r2SCAN predicts that an O atom (bonded to 1 In, 1 Ga and 1 Zn; 2.62 Å from the defect) at interstitial H (charge -1; as H on metal; nearest metals Ga at 1.6 Å, Zn at 1.8 Å, Ga at 2.8 Å, Ga at 2.9 Å and Ga at 3.0 Å) in amorphous mixed oxide of indium, gallium and zinc in the atomic proportions 1:4:1 (remark: not checked against measurements; a learned potential made the glass; usually not the lowest form at this charge; without the cell's charged background, about 0.2 eV higher per unit of positive charge; with the core hole its sign may differ) has an initial-state ΔBE(O 1s) vs. the O mean in the defect-free film of -0.81 eV and an O 1s binding energy shift without final-state effects, relative to the same atom in the absence of the defect of -0.28 eV.
r2SCAN predicts that an O atom (bonded to 2 Ga and 1 Zn; 3.85 Å from the defect) (the lower in shift of 2 such) at interstitial H (charge +1; as a hydroxyl; nearest metals Zn at 2.4 Å, Zn at 2.5 Å, Ga at 2.6 Å, Zn at 2.7 Å and Ga at 3.0 Å) in amorphous gallium-zinc oxide (2:1 Ga:Zn) (remark: not checked against measurements; a learned potential made the glass; includes a lasting rearrangement of the glass; without the cell's charged background, about 0.2 eV higher per unit of positive charge; with the core hole its sign may differ) has an initial-state ΔBE(O 1s) vs. the O mean in the defect-free film of -0.10 eV and an O 1s binding energy shift without final-state effects, relative to the same atom in the absence of the defect of 0.28 eV.
r2SCAN gives an O atom (bonded to 3 In and 1 Zn; 2.61 Å from the defect) at an O vacancy (charge +2; the missing O was bonded to 2 In and 1 Ga; nearest metals Ga at 2.1 Å, In at 2.3 Å, In at 3.2 Å, In at 3.2 Å and Zn at 4.0 Å) in low-density amorphous structure of InGaZnO4 at 4.75 grams per cubic centimetre (remark: not checked against measurements; a learned potential made the glass; includes a lasting rearrangement of the glass; without the cell's charged background, about 0.2 eV higher per unit of positive charge; with the core hole its sign may differ) an initial-state ΔBE(O 1s) vs. the O mean in the defect-free film of 0.17 eV and an O 1s binding energy shift without final-state effects, relative to the same atom in the absence of the defect of 0.30 eV.
r2SCAN gives an O atom (bonded to 2 In and 2 Zn; to 3 In and 1 Zn without the defect; 3.18 Å from the defect) at an O vacancy holding one H (charge -1; as H on metal; the missing O was bonded to 4 Zn; nearest metals Zn at 1.8 Å, Zn at 1.9 Å, Zn at 2.1 Å, Zn at 2.1 Å and Ga at 3.5 Å) in amorphous mixed oxide of indium, gallium and zinc in the atomic proportions 5:1:6 (remark: not checked against measurements; a learned potential made the glass; it may ionize in a larger cell; metals trap two of the electrons, and in HSE06 such forms are almost never as stable as charge +1; without the cell's charged background, about 0.2 eV higher per unit of positive charge; with the core hole its sign may differ) an initial-state ΔBE(O 1s) vs. the O mean in the defect-free film of -0.09 eV and an O 1s binding energy shift without final-state effects, relative to the same atom in the absence of the defect of 0.28 eV.
r2SCAN gives an O atom (bonded to 3 In; 2.95 Å from the defect) at an O vacancy with one H 2.8 Å away (charge -1; as H on metal; the missing O was bonded to 3 In; the metals nearest to the vacant site are In at 1.4 Å, Zn at 2.0 Å, Zn at 2.4 Å, In at 2.5 Å and Zn at 3.2 Å) in amorphous In-Zn oxide (In:Zn = 2:1) (remark: not checked against measurements; a learned potential made the glass; the structure isn't a minimum in HSE06; it may ionize in a larger cell; metals trap two of the electrons, and in HSE06 such forms are almost never as stable as charge +1; without the cell's charged background, about 0.2 eV higher per unit of positive charge; with the core hole its sign may differ) an initial-state ΔBE(O 1s) vs. the O mean in the defect-free film of -0.02 eV and an O 1s binding energy shift without final-state effects, relative to the same atom in the absence of the defect of -0.25 eV.
r2SCAN gives an O atom (bonded to 3 Ga; 3.31 Å from the defect) at an O vacancy (charge 0; the missing O was bonded to 3 Ga and 1 Zn; nearest metals Ga at 1.4 Å, Ga at 1.8 Å, Zn at 2.6 Å, Ga at 2.8 Å and Ga at 3.5 Å) in amorphous gallium-zinc oxide (5:1 Ga:Zn) (remark: not checked against measurements; a learned potential made the glass; includes a lasting rearrangement of the glass; with the core hole its sign may differ) an initial-state ΔBE(O 1s) vs. the O mean in the defect-free film of -0.42 eV and an O 1s binding energy shift without final-state effects, relative to the same atom in the absence of the defect of -0.35 eV.
r2SCAN predicts that an O atom (bonded to 1 Ga and 3 Zn; 3.21 Å from the defect) at an O vacancy holding one H (charge +1; as H on metal; the missing O was bonded to 1 Ga and 2 Zn; nearest metals Ga at 1.7 Å, Zn at 1.9 Å, Zn at 3.3 Å, Zn at 3.3 Å and Ga at 3.3 Å) in amorphous Ga-Zn oxide (Ga:Zn = 1:2) (remark: not checked against measurements; a learned potential made the glass; without the cell's charged background, about 0.2 eV higher per unit of positive charge; with the core hole its sign may differ) has an initial-state ΔBE(O 1s) vs. the O mean in the defect-free film of 0.60 eV and an O 1s binding energy shift without final-state effects, relative to the same atom in the absence of the defect of 0.12 eV.
r2SCAN gives an O atom (bonded to 2 In, 1 Ga and 1 Zn; 2.90 Å from the defect) at an O vacancy (charge 0; the missing O was bonded to 1 In and 2 Zn; nearest metals Zn at 1.6 Å, In at 1.6 Å, Zn at 1.9 Å, Ga at 3.4 Å and Ga at 3.6 Å) in amorphous mixed oxide of indium, gallium and zinc in the atomic proportions 1:2:1 (remark: not checked against measurements; a learned potential made the glass; with the core hole its sign may differ) an initial-state ΔBE(O 1s) vs. the O mean in the defect-free film of 0.03 eV and an O 1s binding energy shift without final-state effects, relative to the same atom in the absence of the defect of 0.01 eV.
r2SCAN gives an O atom (bonded to 1 In and 2 Ga; 3.53 Å from the defect) at an O vacancy (charge +2; the missing O was bonded to 1 In and 2 Ga; nearest metals Ga at 2.0 Å, Ga at 2.3 Å, In at 2.5 Å, Ga at 2.9 Å and Ga at 3.1 Å) in amorphous indium-gallium oxide (1:2 In:Ga) (remark: not checked against measurements; a learned potential made the glass; without the cell's charged background, about 0.2 eV higher per unit of positive charge; with the core hole its sign may differ) an initial-state ΔBE(O 1s) vs. the O mean in the defect-free film of 0.23 eV and an O 1s binding energy shift without final-state effects, relative to the same atom in the absence of the defect of 0.08 eV.
r2SCAN gives an O atom (bonded to 2 Ga; 3.60 Å from the defect) at an O vacancy (charge 0; the missing O was bonded to 1 In and 2 Ga; nearest metals In at 1.4 Å, Ga at 1.5 Å, Ga at 2.5 Å, In at 3.4 Å and Ga at 3.6 Å) in amorphous indium-gallium oxide (1:5 In:Ga) (remark: not checked against measurements; a learned potential made the glass; with the core hole its sign may differ) an initial-state ΔBE(O 1s) vs. the O mean in the defect-free film of -0.01 eV and an O 1s binding energy shift without final-state effects, relative to the same atom in the absence of the defect of -0.20 eV.
r2SCAN predicts that an O atom (bonded to 3 In; 3.42 Å from the defect) at interstitial H (charge -1; as a hydroxyl; nearest metals In at 2.6 Å, In at 3.0 Å, In at 3.0 Å, In at 3.3 Å and In at 3.3 Å) in amorphous indium-zinc oxide (5:1 In:Zn) (remark: not checked against measurements; a learned potential made the glass; the structure isn't a minimum in HSE06; it may ionize in a larger cell; metals trap two of the electrons, and in HSE06 such forms are almost never as stable as charge +1; includes a lasting rearrangement of the glass; without the cell's charged background, about 0.2 eV higher per unit of positive charge; with the core hole its sign may differ) has an initial-state ΔBE(O 1s) vs. the O mean in the defect-free film of 0.35 eV and an O 1s binding energy shift without final-state effects, relative to the same atom in the absence of the defect of 0.55 eV.
r2SCAN gives an O atom (bonded to 4 Zn; 3.18 Å from the defect) at an O vacancy holding two H (charge +2; as one H on metal and a hydroxyl; the missing O was bonded to 4 Zn; nearest metals Zn at 1.9 Å, Zn at 1.9 Å, Zn at 2.1 Å, Zn at 3.2 Å and Zn at 3.4 Å) in amorphous In-Zn oxide (In:Zn = 1:3) (remark: not checked against measurements; a learned potential made the glass; without the cell's charged background, about 0.2 eV higher per unit of positive charge; with the core hole its sign may differ) an initial-state ΔBE(O 1s) vs. the O mean in the defect-free film of 0.44 eV and an O 1s binding energy shift without final-state effects, relative to the same atom in the absence of the defect of 0.15 eV.
r2SCAN predicts that an O atom (neighbours Ga at 1.81 Å (which has 4 O), Zn at 1.92 Å (4 O), Zn at 1.97 Å (4 O)) in amorphous mixed oxide of indium, gallium and zinc in the atomic proportions 1:3:6 (pristine structure from quench run 8) (remark: not checked against measurements; a learned potential made the glass) has an initial-state ΔBE(O 1s) vs. the O mean in the defect-free film of -0.24 eV.
r2SCAN predicts that an O atom (bonded to 2 Ga and 1 Zn; 3.01 Å from the defect) at an O vacancy holding one H (charge +1; as H on metal; the missing O was bonded to 1 Ga and 3 Zn; nearest metals Zn at 1.9 Å, Zn at 1.9 Å, Ga at 2.4 Å, Zn at 3.0 Å and Ga at 3.4 Å) in amorphous mixed oxide of indium, gallium and zinc in the atomic proportions 1:3:2 (remark: not checked against measurements; a learned potential made the glass; without the cell's charged background, about 0.2 eV higher per unit of positive charge; with the core hole its sign may differ) has an initial-state ΔBE(O 1s) vs. the O mean in the defect-free film of 0.10 eV and an O 1s binding energy shift without final-state effects, relative to the same atom in the absence of the defect of -0.12 eV.
r2SCAN predicts that an O atom (bonded to 3 In; 3.30 Å from the defect) at an O vacancy holding one H (charge +1; as H on metal; the missing O was bonded to 4 In; nearest metals In at 2.3 Å, In at 2.4 Å, In at 2.5 Å, In at 2.6 Å and In at 3.5 Å) in amorphous In2O3 (remark: not checked against measurements; a learned potential made the glass; without the cell's charged background, about 0.2 eV higher per unit of positive charge; with the core hole its sign may differ) has an initial-state ΔBE(O 1s) vs. the O mean in the defect-free film of -0.21 eV and an O 1s binding energy shift without final-state effects, relative to the same atom in the absence of the defect of 0.39 eV.
r2SCAN gives an O atom (bonded to 3 In and 1 Zn; 3.39 Å from the defect) at an O vacancy with one H 3.5 Å away (charge -1; as H on metal; the missing O was bonded to 3 In and 1 Zn; the metals nearest to the vacant site are In at 1.9 Å, In at 2.2 Å, In at 2.2 Å, In at 2.4 Å and Zn at 2.9 Å) in amorphous mixed oxide of indium, gallium and zinc in the atomic proportions 4:2:3 (remark: not checked against measurements; a learned potential made the glass; it may ionize in a larger cell; metals trap two of the electrons, and in HSE06 such forms are almost never as stable as charge +1; without the cell's charged background, about 0.2 eV higher per unit of positive charge; with the core hole its sign may differ) an initial-state ΔBE(O 1s) vs. the O mean in the defect-free film of 0.23 eV and an O 1s binding energy shift without final-state effects, relative to the same atom in the absence of the defect of 0.15 eV.
r2SCAN predicts that an O atom (bonded to 1 In and 3 Zn; 3.76 Å from the defect) at interstitial H (charge +1; as a hydroxyl; nearest metals Zn at 2.3 Å, In at 2.5 Å, In at 2.6 Å, In at 2.8 Å and In at 2.9 Å) in amorphous indium-zinc oxide (1:2 In:Zn) (remark: not checked against measurements; a learned potential made the glass; without the cell's charged background, about 0.2 eV higher per unit of positive charge; with the core hole its sign may differ) has an initial-state ΔBE(O 1s) vs. the O mean in the defect-free film of 0.06 eV and an O 1s binding energy shift without final-state effects, relative to the same atom in the absence of the defect of 0.02 eV.
r2SCAN predicts that an O atom (bonded to 3 In and 1 Ga; 2.63 Å from the defect) at an O vacancy holding one H (charge +1; as H on metal; the missing O was bonded to 3 In and 1 Ga; nearest metals In at 2.1 Å, Ga at 2.2 Å, In at 2.2 Å, In at 2.5 Å and In at 3.4 Å) in amorphous In-Ga oxide (In:Ga = 3:1) (remark: not checked against measurements; a learned potential made the glass; without the cell's charged background, about 0.2 eV higher per unit of positive charge; with the core hole its sign may differ) has an initial-state ΔBE(O 1s) vs. the O mean in the defect-free film of -0.24 eV and an O 1s binding energy shift without final-state effects, relative to the same atom in the absence of the defect of 0.35 eV.
r2SCAN predicts that an O atom (of a hydroxyl; neighbours Ga at 2.09 Å (which has 4 O), In at 2.40 Å (6 O), In at 2.40 Å (6 O); H at 0.973 Å; 0.97 Å from the defect) at interstitial H (charge -1; as a hydroxyl; nearest metals Ga at 2.6 Å, In at 2.6 Å, In at 2.6 Å, Ga at 3.1 Å and In at 3.2 Å) in amorphous indium-gallium oxide (1:1 In:Ga) (remark: not checked against measurements; a learned potential made the glass; it may ionize in a larger cell; metals trap two of the electrons, and in HSE06 such forms are almost never as stable as charge +1; includes a lasting rearrangement of the glass; without the cell's charged background, about 0.2 eV higher per unit of positive charge; with the core hole its sign may differ) has an initial-state ΔBE(O 1s) vs. the O mean in the defect-free film of 0.27 eV and an O 1s binding energy shift without final-state effects, relative to the same atom in the absence of the defect of -0.17 eV.
r2SCAN gives an O atom (of a hydroxyl; neighbours Zn at 2.10 Å (which has 3 O), In at 2.30 Å (6 O), In at 2.36 Å (6 O); H at 0.981 Å; 0.98 Å from the defect) at interstitial H (charge -1; as a hydroxyl; nearest metals In at 2.6 Å, Zn at 2.8 Å, In at 2.8 Å, In at 2.9 Å and In at 3.0 Å) in amorphous mixed oxide of indium, gallium and zinc in the atomic proportions 3:1:1 (remark: not checked against measurements; a learned potential made the glass; it may ionize in a larger cell; metals trap two of the electrons, and in HSE06 such forms are almost never as stable as charge +1; includes a lasting rearrangement of the glass; without the cell's charged background, about 0.2 eV higher per unit of positive charge; with the core hole its sign may differ) an initial-state ΔBE(O 1s) vs. the O mean in the defect-free film of 0.50 eV and an O 1s binding energy shift without final-state effects, relative to the same atom in the absence of the defect of 0.68 eV.
r2SCAN predicts that an O atom (bonded to 4 In; 2.82 Å from the defect) at an O vacancy (charge +2; the missing O was bonded to 4 In; nearest metals In at 2.3 Å, In at 2.5 Å, In at 2.5 Å, In at 3.1 Å and In at 3.6 Å) in amorphous mixed oxide of indium, gallium and zinc in the atomic proportions 10:1:1 (remark: not checked against measurements; a learned potential made the glass; without the cell's charged background, about 0.2 eV higher per unit of positive charge; with the core hole its sign may differ) has an initial-state ΔBE(O 1s) vs. the O mean in the defect-free film of -0.02 eV and an O 1s binding energy shift without final-state effects, relative to the same atom in the absence of the defect of 0.18 eV.
r2SCAN predicts that an O atom (neighbours Ga at 1.87 Å (which has 4 O), Zn at 1.89 Å (3 O), Zn at 1.99 Å (4 O), Zn at 2.37 Å (4 O); 2.66 Å from the defect) at an O vacancy (charge +2; the missing O was bonded to 1 Ga and 2 Zn; nearest metals Zn at 2.2 Å, Zn at 2.3 Å, Ga at 2.7 Å, Ga at 3.1 Å and Zn at 3.3 Å) in amorphous Ga-Zn oxide (Ga:Zn = 1:5) (remark: not checked against measurements; a learned potential made the glass; includes a lasting rearrangement of the glass; without the cell's charged background, about 0.2 eV higher per unit of positive charge; with the core hole its sign may differ) has an initial-state ΔBE(O 1s) vs. the O mean in the defect-free film of 0.56 eV and an O 1s binding energy shift without final-state effects, relative to the same atom in the absence of the defect of 0.56 eV.
r2SCAN gives an O atom (bonded to 3 In and 1 Zn; 2.94 Å from the defect) at an O vacancy (charge +2; the missing O was bonded to 3 In and 1 Zn; nearest metals Zn at 2.2 Å, In at 2.4 Å, In at 2.5 Å, In at 2.6 Å and In at 3.0 Å) in amorphous mixed oxide of indium, gallium and zinc in the atomic proportions 5:1:3 (remark: not checked against measurements; a learned potential made the glass; without the cell's charged background, about 0.2 eV higher per unit of positive charge; with the core hole its sign may differ) an initial-state ΔBE(O 1s) vs. the O mean in the defect-free film of 0.08 eV and an O 1s binding energy shift without final-state effects, relative to the same atom in the absence of the defect of 0.15 eV.
r2SCAN gives an O atom (bonded to 1 Ga and 2 Zn; 3.56 Å from the defect) at interstitial H (charge +1; as a hydroxyl; nearest metals Zn at 2.4 Å, Zn at 2.5 Å, Zn at 2.5 Å, Ga at 3.0 Å and Zn at 3.0 Å) in amorphous gallium-zinc oxide (1:1 Ga:Zn) (remark: not checked against measurements; a learned potential made the glass; without the cell's charged background, about 0.2 eV higher per unit of positive charge; with the core hole its sign may differ) an initial-state ΔBE(O 1s) vs. the O mean in the defect-free film of -0.74 eV and an O 1s binding energy shift without final-state effects, relative to the same atom in the absence of the defect of 0.01 eV.
r2SCAN gives an O atom (bonded to 1 Ga and 2 Zn; 3.33 Å from the defect) at an O vacancy (charge 0; the missing O was bonded to 4 Zn; nearest metals Zn at 1.6 Å, Zn at 1.9 Å, Zn at 1.9 Å, Zn at 3.0 Å and In at 3.6 Å) in amorphous mixed oxide of indium, gallium and zinc in the atomic proportions 1:1:4 (remark: not checked against measurements; a learned potential made the glass; with the core hole its sign may differ) an initial-state ΔBE(O 1s) vs. the O mean in the defect-free film of -0.04 eV and an O 1s binding energy shift without final-state effects, relative to the same atom in the absence of the defect of -0.01 eV.
r2SCAN gives an O atom (bonded to 2 In and 1 Zn; to 2 In and 2 Zn without the defect; 1.66 Å from the defect) at an O vacancy (charge +2; the missing O was bonded to 3 In and 1 Zn; nearest metals In at 2.2 Å, Zn at 2.4 Å, In at 2.4 Å, In at 2.5 Å and Zn at 2.8 Å) in amorphous In-Ga-Zn oxide (In:Ga:Zn = 2:1:3) (remark: not checked against measurements; a learned potential made the glass; without the cell's charged background, about 0.2 eV higher per unit of positive charge; with the core hole its sign may differ) an initial-state ΔBE(O 1s) vs. the O mean in the defect-free film of 0.26 eV and an O 1s binding energy shift without final-state effects, relative to the same atom in the absence of the defect of 0.25 eV.
r2SCAN predicts that an O atom (bonded to 2 In and 2 Zn; 3.52 Å from the defect) at an O vacancy holding two H (charge +2; as one H on metal and a hydroxyl; the missing O was bonded to 4 In; nearest metals In at 2.1 Å, In at 2.3 Å, In at 2.3 Å, In at 2.6 Å and Ga at 3.5 Å) in amorphous mixed oxide of indium, gallium and zinc in the atomic proportions 3:1:2 (remark: not checked against measurements; a learned potential made the glass; without the cell's charged background, about 0.2 eV higher per unit of positive charge; with the core hole its sign may differ) has an initial-state ΔBE(O 1s) vs. the O mean in the defect-free film of -0.28 eV and an O 1s binding energy shift without final-state effects, relative to the same atom in the absence of the defect of 0.20 eV.
r2SCAN predicts that an O atom (bonded to 3 In; 3.01 Å from the defect) at an O vacancy with one H 2.6 Å away (charge -1; as H on metal; the missing O was bonded to 3 In and 1 Ga; the metals nearest to the vacant site are In at 1.7 Å, Ga at 2.2 Å, In at 2.2 Å, Ga at 2.5 Å and Ga at 3.5 Å) in amorphous indium-gallium oxide (2:1 In:Ga) (remark: not checked against measurements; a learned potential made the glass; metals trap two of the electrons, and in HSE06 such forms are almost never as stable as charge +1; without the cell's charged background, about 0.2 eV higher per unit of positive charge; with the core hole its sign may differ) has an initial-state ΔBE(O 1s) vs. the O mean in the defect-free film of -0.49 eV and an O 1s binding energy shift without final-state effects, relative to the same atom in the absence of the defect of 0.11 eV.